{"formula": "AlH2(EtCp) adsorbed on Al-terminated RuAl(100)", "xc": "RPBE//rev-vdW-DF2", "remark": "the same calculation in rev-vdW-DF2 missed its lab check on binding energies", "harmonic ΔG_ads at 200 °C, 10 Pa [eV]": -0.02, "harmonic ΔG_ads at 300 °C, 10 Pa [eV]": 0.28, "harmonic ΔG_ads at 400 °C, 10 Pa [eV]": 0.58}
{"formula": "CH₂CHCHCH₂/Ir(111)", "xc": "RPBE//rev-vdW-DF2", "remark": "the same calculation in rev-vdW-DF2 missed its lab check on binding energies", "harmonic ΔG_ads at 200 °C, 10 Pa [eV]": 0.42, "harmonic ΔG_ads at 300 °C, 10 Pa [eV]": 0.72, "harmonic ΔG_ads at 400 °C, 10 Pa [eV]": 1.01}
{"formula": "CpH adsorbed on Si/Ti-terminated Ti5Si3(0001)", "xc": "optB88-vdW//rev-vdW-DF2", "remark": "the same calculation in rev-vdW-DF2 missed its lab check on binding energies; the program warned about an electronic state", "harmonic ΔG_ads at 200 °C, 10 Pa [eV]": -0.77, "harmonic ΔG_ads at 300 °C, 10 Pa [eV]": -0.49, "harmonic ΔG_ads at 400 °C, 10 Pa [eV]": -0.22}
{"formula": "CH₂NH adsorbate on Ni-terminated δ-Ni₂Si(100) (lattice axes b < a < c)", "xc": "RPBE//rev-vdW-DF2", "remark": "the same calculation in rev-vdW-DF2 missed its lab check on binding energies", "harmonic ΔG_ads at 200 °C, 10 Pa [eV]": 0.53, "harmonic ΔG_ads at 300 °C, 10 Pa [eV]": 0.80, "harmonic ΔG_ads at 400 °C, 10 Pa [eV]": 1.07}
{"formula": "BH₂Cl/Rh(211)", "xc": "optB88-vdW//rev-vdW-DF2", "remark": "the same calculation in rev-vdW-DF2 missed its lab check on binding energies", "harmonic ΔG_ads at 200 °C, 10 Pa [eV]": -1.12, "harmonic ΔG_ads at 300 °C, 10 Pa [eV]": -0.86, "harmonic ΔG_ads at 400 °C, 10 Pa [eV]": -0.60}
{"formula": "SiH₃F/W(110)", "xc": "r2SCAN+rVV10//rev-vdW-DF2", "remark": "the same calculation in rev-vdW-DF2 missed its lab check on binding energies", "harmonic ΔG_ads at 200 °C, 10 Pa [eV]": -2.03, "harmonic ΔG_ads at 300 °C, 10 Pa [eV]": -1.78, "harmonic ΔG_ads at 400 °C, 10 Pa [eV]": -1.53}
{"formula": "CH₃CH(CH₃)CH(CH₃)CH₃/Ru(10-15)", "xc": "rev-vdW-DF2", "remark": "this method missed its lab check on binding energies", "harmonic ΔG_ads at 200 °C, 10 Pa [eV]": 0.30, "harmonic ΔG_ads at 300 °C, 10 Pa [eV]": 0.56, "harmonic ΔG_ads at 400 °C, 10 Pa [eV]": 0.81}
{"formula": "adsorbed atomic I on Si-terminated NiSi₂(111)", "xc": "optB88-vdW//rev-vdW-DF2", "remark": "the same calculation in rev-vdW-DF2 missed its lab check on binding energies", "harmonic ΔG_ads at 200 °C, 10 Pa [eV]": -1.54, "harmonic ΔG_ads at 300 °C, 10 Pa [eV]": -1.34, "harmonic ΔG_ads at 400 °C, 10 Pa [eV]": -1.14}
{"formula": "WF4 adsorbed on Si-terminated tetragonal WSi2(112)", "xc": "rev-vdW-DF2", "remark": "this method missed its lab check on binding energies; some starts fell apart, so it may be short-lived", "harmonic ΔG_ads at 200 °C, 10 Pa [eV]": -1.22, "harmonic ΔG_ads at 300 °C, 10 Pa [eV]": -0.96, "harmonic ΔG_ads at 400 °C, 10 Pa [eV]": -0.70}
{"formula": "adsorbed Ti(CH₃)Cl₃ on Si-terminated C54-TiSi₂(111)", "xc": "optB88-vdW//rev-vdW-DF2", "remark": "the same calculation in rev-vdW-DF2 missed its lab check on binding energies; some starts fell apart, so it may be short-lived", "harmonic ΔG_ads at 200 °C, 10 Pa [eV]": 0.27, "harmonic ΔG_ads at 300 °C, 10 Pa [eV]": 0.55, "harmonic ΔG_ads at 400 °C, 10 Pa [eV]": 0.82}
{"formula": "cyclo[C(CH₃)CH₂CH₂CHCHCH]* on Mo(110)", "xc": "RPBE//rev-vdW-DF2", "remark": "the same calculation in rev-vdW-DF2 missed its lab check on binding energies", "harmonic ΔG_ads at 200 °C, 10 Pa [eV]": 0.61, "harmonic ΔG_ads at 300 °C, 10 Pa [eV]": 0.91, "harmonic ΔG_ads at 400 °C, 10 Pa [eV]": 1.21}
{"formula": "Al(N(CH₃)₂)Br₂ adsorbed on the aluminum-terminated (110) surface of γ-phase TiAl", "xc": "optB88-vdW//rev-vdW-DF2", "remark": "the same calculation in rev-vdW-DF2 missed its lab check on binding energies", "harmonic ΔG_ads at 200 °C, 10 Pa [eV]": -1.08, "harmonic ΔG_ads at 300 °C, 10 Pa [eV]": -0.79, "harmonic ΔG_ads at 400 °C, 10 Pa [eV]": -0.50}
{"formula": "atomic I adsorbed on Mo/Si-terminated tetragonal MoSi2(110)", "xc": "RPBE//rev-vdW-DF2", "remark": "the same calculation in rev-vdW-DF2 missed its lab check on binding energies", "harmonic ΔG_ads at 200 °C, 10 Pa [eV]": -1.35, "harmonic ΔG_ads at 300 °C, 10 Pa [eV]": -1.15, "harmonic ΔG_ads at 400 °C, 10 Pa [eV]": -0.95}
{"formula": "AlH₂(Me-amd)* on Al–Rh-terminated RhAl(110)", "case": "Me-amd: N,N'-dimethylacetamidinate", "xc": "r2SCAN+rVV10//rev-vdW-DF2", "remark": "the same calculation in rev-vdW-DF2 missed its lab check on binding energies", "harmonic ΔG_ads at 200 °C, 10 Pa [eV]": -2.56, "harmonic ΔG_ads at 300 °C, 10 Pa [eV]": -2.29, "harmonic ΔG_ads at 400 °C, 10 Pa [eV]": -2.02}
{"formula": "SiH₂I₂* on Si-terminated Mo₃Si(110)", "xc": "rev-vdW-DF2", "remark": "this method missed its lab check on binding energies; some starts fell apart, so it may be short-lived", "harmonic ΔG_ads at 200 °C, 10 Pa [eV]": -0.54, "harmonic ΔG_ads at 300 °C, 10 Pa [eV]": -0.27, "harmonic ΔG_ads at 400 °C, 10 Pa [eV]": 0.00}
{"formula": "CH₃CHNCH₃(ads) on IrAl(110) with Al/Ir termination", "xc": "rev-vdW-DF2", "remark": "this method missed its lab check on binding energies", "harmonic ΔG_ads at 200 °C, 10 Pa [eV]": -0.02, "harmonic ΔG_ads at 300 °C, 10 Pa [eV]": 0.28, "harmonic ΔG_ads at 400 °C, 10 Pa [eV]": 0.57}
{"formula": "CH₃CH(CH₃)NCH₂(ads) on CoAl(110) with Al/Co termination", "xc": "r2SCAN+rVV10//rev-vdW-DF2", "remark": "the same calculation in rev-vdW-DF2 missed its lab check on binding energies; the slab's lower magnetic state isn't used", "harmonic ΔG_ads at 200 °C, 10 Pa [eV]": -1.08, "harmonic ΔG_ads at 300 °C, 10 Pa [eV]": -0.79, "harmonic ΔG_ads at 400 °C, 10 Pa [eV]": -0.50}
{"formula": "SiF4 adsorbed on Si-terminated MnP-type RhSi(011) (axes b < a < c)", "xc": "optB88-vdW//rev-vdW-DF2", "remark": "the same calculation in rev-vdW-DF2 missed its lab check on binding energies", "harmonic ΔG_ads at 200 °C, 10 Pa [eV]": 0.75, "harmonic ΔG_ads at 300 °C, 10 Pa [eV]": 0.96, "harmonic ΔG_ads at 400 °C, 10 Pa [eV]": 1.17}
{"formula": "SiI₄* on Si-terminated NbSi₂(10-12)", "xc": "r2SCAN+rVV10//rev-vdW-DF2", "remark": "the same calculation in rev-vdW-DF2 missed its lab check on binding energies; some starts fell apart, so it may be short-lived", "harmonic ΔG_ads at 200 °C, 10 Pa [eV]": 0.46, "harmonic ΔG_ads at 300 °C, 10 Pa [eV]": 0.71, "harmonic ΔG_ads at 400 °C, 10 Pa [eV]": 0.97}
{"formula": "Al(CH3CH(CH2)CH3)2(acac) adsorbed on Al-terminated θ-CuAl2(001)", "case": "acac: acetylacetonate", "xc": "r2SCAN+rVV10//rev-vdW-DF2", "remark": "the same calculation in rev-vdW-DF2 missed its lab check on binding energies", "harmonic ΔG_ads at 200 °C, 10 Pa [eV]": -0.38, "harmonic ΔG_ads at 300 °C, 10 Pa [eV]": -0.03, "harmonic ΔG_ads at 400 °C, 10 Pa [eV]": 0.32}
{"formula": "SiH3N(C(CH3)(NCH3))(CH3) adsorbed on Sc/Si-terminated ScSi(010) (axes c < a < b)", "xc": "optB88-vdW//rev-vdW-DF2", "remark": "the same calculation in rev-vdW-DF2 missed its lab check on binding energies", "harmonic ΔG_ads at 200 °C, 10 Pa [eV]": -0.93, "harmonic ΔG_ads at 300 °C, 10 Pa [eV]": -0.60, "harmonic ΔG_ads at 400 °C, 10 Pa [eV]": -0.27}
{"formula": "CH₂CHOH/Pt(111)", "xc": "optB88-vdW//rev-vdW-DF2", "remark": "the same calculation in rev-vdW-DF2 missed its lab check on binding energies", "harmonic ΔG_ads at 200 °C, 10 Pa [eV]": -0.17, "harmonic ΔG_ads at 300 °C, 10 Pa [eV]": 0.10, "harmonic ΔG_ads at 400 °C, 10 Pa [eV]": 0.36}
{"formula": "AlF₃* on Al-terminated Al₃Ti(110)", "xc": "r2SCAN+rVV10//rev-vdW-DF2", "remark": "the same calculation in rev-vdW-DF2 missed its lab check on binding energies", "harmonic ΔG_ads at 200 °C, 10 Pa [eV]": -1.15, "harmonic ΔG_ads at 300 °C, 10 Pa [eV]": -0.90, "harmonic ΔG_ads at 400 °C, 10 Pa [eV]": -0.65}
{"formula": "IrI3 adsorbed on Si-terminated IrSi(011) (axes b < a < c)", "xc": "r2SCAN+rVV10//rev-vdW-DF2", "remark": "the same calculation in rev-vdW-DF2 missed its lab check on binding energies", "harmonic ΔG_ads at 200 °C, 10 Pa [eV]": -4.12, "harmonic ΔG_ads at 300 °C, 10 Pa [eV]": -3.82, "harmonic ΔG_ads at 400 °C, 10 Pa [eV]": -3.52}